InSn (P-6m2) | GGA-PBEsol | a-axis length: 3.238 Å | cell length c: 5.717 Å | crystal density: 7.469 g/cm³ | average distance from each atom to its closest neighbor: 3.238 Å | shortest interatomic distance: 3.238 Å
Zr3Ta3Al2C4 (P3m1) | r²SCAN | a-axis length: 3.210 Å | cell length c: 19.38 Å
SnZnS2, two-dimensional crystal | HSE | a-axis length: 3.804 Å | b: 10.39 Å | thickness between the outermost atoms: 2.999 Å
high-temperature BaSiO3, Ge-for-Si substitution, substituted fraction x = 1/8 | HSE | a-axis length: 4.587 Å | b: 5.644 Å | cell length c: 12.60 Å | average distance from the dopant site to its 4 nearest neighbors: 1.751 Å | relative change in mean atomic volume: 0.790 %
LaCu2Si2 (Fmmm) | r²SCAN | a-axis length: 5.882 Å | b: 5.862 Å | cell length c: 9.877 Å | crystal density: 6.283 g/cm³ | average distance from each atom to its closest neighbor: 2.573 Å | mean bond length at the La site for 16-fold coordination: 3.203 Å
D019 MoIr3 | r²SCAN | a-axis length: 5.512 Å | cell length c: 4.395 Å | crystal density: 19.31 g/cm³ | average distance from each atom to its closest neighbor: 2.713 Å | mean bond length at the Ir site for 12-fold coordination: 2.734 Å [observed: a = 5.487, c = 4.385 Å (MgCd3 type)]
AuCu7Sn8 (P2/m), In-for-Sn substitution (site 3 of 3), substituted fraction x = 1/16 | r²SCAN | a-axis length: 5.083 Å | b: 8.344 Å | cell length c: 7.207 Å | average distance from the dopant site to its 6 nearest neighbors: 2.756 Å | relative change in mean atomic volume: -0.239 %
LaAg3Al2 (P6/mmm), Zn-for-Al substitution, substituted fraction x = 1/12 | r²SCAN | a-axis length: 5.734 Å | cell length c: 4.260 Å | average distance from the dopant site to its 6 nearest neighbors: 2.702 Å | relative change in mean atomic volume: -0.101 %
Ti4Co3Pd (R-3m) | GGA-PBEsol | a-axis length: 4.232 Å | cell length c: 20.70 Å | crystal density: 7.366 g/cm³ | average distance from each atom to its closest neighbor: 2.500 Å | shortest interatomic distance: 2.472 Å
CaScB4 (P6/mmm) | r²SCAN | a-axis length: 3.191 Å | cell length c: 7.541 Å
Mn8N (Fm-3m), O substituting for N, 1 in 4 | r²SCAN (remark: doubtful: the cells may be in different spin or electronic states, so their differences needn't come from the stated change) | a-axis length: 7.492 Å | average distance from the dopant site to its 6 nearest neighbors: 1.977 Å | relative change in mean atomic volume: -9.649 %
Fe2P2O7 (C2/m) | r²SCAN (remark: doubtful: the cells may differ in a second way, such as a distortion that only some of them made, so their differences needn't come from the stated change) | a-axis length: 6.528 Å | b: 8.007 Å | cell length c: 4.706 Å
Ta5Ru3 (P4/mmm), Nb-for-Ta substitution (site 3 of 3), substituted fraction x = 1/20 | r²SCAN | a-axis length: 3.177 Å | cell length c: 12.93 Å | average distance from the dopant site to its 14 nearest neighbors: 2.976 Å | relative change in mean atomic volume: 0.075 %
TiTaSn4 (I4/mcm), Bi-for-Ta substitution, substituted fraction x = 1/4 | r²SCAN | a-axis length: 6.990 Å | cell length c: 11.48 Å | average distance from the dopant site to its 10 nearest neighbors: 3.145 Å | relative change in mean atomic volume: 3.644 %
Cu4In3Sn (Pmm2), Pb-for-In substitution (site 2 of 3), substituted fraction x = 1/12 | r²SCAN | a-axis length: 3.533 Å | b: 4.130 Å | cell length c: 9.745 Å | average distance from the dopant site to its 7 nearest neighbors: 2.854 Å | relative change in mean atomic volume: 0.907 %
Cd3Zn4Te7 (R3m), Ga-for-Zn substitution (site 4 of 4), Ga doping level: 8.33% | r²SCAN | a-axis length: 4.469 Å | cell length c: 76.88 Å | relative change in mean atomic volume: 0.932 %
Li2B2S5 (Cmcm), Bi substituting for S (site 1 of 3), 1 in 30 | HSE | a-axis length: 15.95 Å | b: 6.693 Å | cell length c: 6.953 Å | average distance from the dopant site to its 2 nearest neighbors: 2.284 Å | relative change in mean atomic volume: 2.567 %
Ca2Pd3Sn2 (R3m), Na-for-Ca substitution (11-fold site), Na doping level: 12.5% | r²SCAN | a-axis length: 4.728 Å | cell length c: 22.93 Å | average distance from the dopant site to its 11 nearest neighbors: 3.134 Å | relative change in mean atomic volume: -0.999 %
MgHfBi (Fmmm) | r²SCAN (remark: doubtful: the k-mesh, or the interpolation on it, may be too coarse) | a-axis length: 6.194 Å | b: 6.210 Å
Pb2TiNbO6 (P4/mmm), Zr-for-Ti substitution, substituted fraction x = 1/4 | r²SCAN | a-axis length: 4.029 Å | cell length c: 8.052 Å | average distance from the dopant site to its 6 nearest neighbors: 2.076 Å | relative change in mean atomic volume: 2.063 %
HgZn5S3Te3 (P3m1), In-for-Zn substitution (site 1 of 5), substituted fraction x = 1/15 | r²SCAN | a-axis length: 4.152 Å | cell length c: 20.47 Å | average distance from the dopant site to its 4 nearest neighbors: 2.818 Å | relative change in mean atomic volume: 2.102 %
MgO (Fm-3m), Ti-for-Mg substitution, substituted fraction x = 1/27 | r²SCAN | a-axis length: 4.214 Å | average distance from the dopant site to its 6 nearest neighbors: 2.160 Å | relative change in mean atomic volume: 0.718 %
Cd3Hg3S2Te4 (Pm), Sb-for-Te substitution (site 3 of 4), substituted fraction x = 1/8 | r²SCAN | a-axis length: 7.664 Å | b: 4.497 Å | cell length c: 11.11 Å | average distance from the dopant site to its 4 nearest neighbors: 2.751 Å | relative change in mean atomic volume: -0.554 %
B2PAs (Cm), Se substituting for P, under +1.2% of biaxial strain in the (10-10) plane ({211} on the underlying cubic axes), 1 in 9 | GGA-PBEsol | a-axis length: 5.691 Å | b: 3.327 Å | cell length c: 5.756 Å | average distance from the dopant site to its 4 nearest neighbors: 2.124 Å | relative change in mean atomic volume: 0.287 %
HgZn2Se2Te (P3m1) | r²SCAN | a-axis length: 4.230 Å | cell length c: 10.37 Å
Sn5S6Se4 (Cm), Ga substituting for Sn (next to 6 S), 1 in 10 | r2SCAN+D3(BJ) | a-axis length: 13.44 Å | b: 3.709 Å | cell length c: 14.22 Å | average distance from the dopant site to its 6 nearest neighbors: 2.503 Å | relative change in mean atomic volume: -3.360 %
Cu2HgSiSe4 (I-42m) | r²SCAN | a-axis length: 5.754 Å | cell length c: 10.88 Å
α-MnMoO4 (C2/m), Al substituting for Mn (site 2 of 2), 25% Al | r²SCAN (remark: not the ground state) | a-axis length: 10.10 Å | b: 9.422 Å | cell length c: 7.092 Å | average distance from the dopant site to its 6 nearest neighbors: 1.944 Å | relative change in mean atomic volume: -5.165 %
PtCu2Al (C2/m) | r²SCAN | a-axis length: 9.075 Å | b: 2.781 Å | cell length c: 4.319 Å | crystal density: 11.07 g/cm³ | average distance from each atom to its closest neighbor: 2.560 Å | lattice parameter β (conventional cell): 106.1 degrees
MgV2O6 (C2/c), In-for-Mg substitution, substituted fraction x = 1/4 | r²SCAN | a-axis length: 10.07 Å | b: 9.075 Å | cell length c: 5.801 Å | average distance from the dopant site to its 6 nearest neighbors: 2.158 Å | relative change in mean atomic volume: 2.074 %
Hf3Te2 (I4/mmm), S-for-Te substitution, S doping level: 10% | r2SCAN+D3(BJ) | a-axis length: 3.655 Å | cell length c: 18.16 Å | average distance from the dopant site to its 5 nearest neighbors: 2.633 Å | relative change in mean atomic volume: -1.713 %
ordered PbSe0.25Te0.75 (Cmmm) | r²SCAN | a-axis length: 9.119 Å | b: 12.89 Å | cell length c: 4.560 Å